First-principles data

## Ti2Ag3 [P4/nmm]
SevenNet-0 (machine-learned potential) results
formation energy: 0.01 eV per atom

## RbSnTe2S [P-1]
r2SCAN results
formation energy: -0.69 eV per atom

## SnPb₄Te₅ [Immm]
LDA results
remark: doubtful: it includes the strain energy of another functional's geometry
formation energy: -0.36 eV per atom

## Mo₂CaSrO₈ [I4̄]
HSE06 results
formation energy: -2.60 eV per atom

## Ge₂Si₅ [C2/m]
SevenNet-l3i5 (machine-learned potential) results
formation energy: 0.01 eV per atom

## Pd₃Ca₂ [Cmce]
MS-PBEl results
remark: doubtful: it includes the strain energy of another functional's geometry
formation energy: -0.63 eV per atom

## SrHfPt [P4/nmm]
LDA results
remark: doubtful: it includes the strain energy of another functional's geometry
formation energy: -0.74 eV per atom

## Ga₄Cu₂YCa [Amm2]
PBEsol results
formation energy: -0.49 eV per atom

## Zn₂Ca₂Sr₅Ba₃ [Imm2]
r2SCAN+SOC results
formation energy: -0.05 eV per atom

## NbTaTi₁₀ [C2/m]
vdW-DF2 results
formation energy: 0.07 eV per atom

## Rb2WClBr5 [I4mm]
LAK results
remark: doubtful: it includes the strain energy of another functional's geometry
formation energy: -1.38 eV per atom

## B2PAs [I-42d]
PBEsol results
formation energy: -0.24 eV per atom

## Pd₆Ca₂Sb [C2/m]
r2SCAN+D3(BJ)+SOC results
remark: doubtful: it includes the strain energy of another functional's geometry
formation energy: -0.63 eV per atom

## BiHg₄S₂Cl₅ [P2₁]
r2SCAN results
formation energy: -0.71 eV per atom

## SnPb₅S₃Se₃ [P3m1]
HSE06 results
remark: doubtful: it includes the strain energy of another functional's geometry
formation energy: -0.54 eV per atom

## ZnCd₄S₄Se [Imm2]
PBEsol results
formation energy: -0.65 eV per atom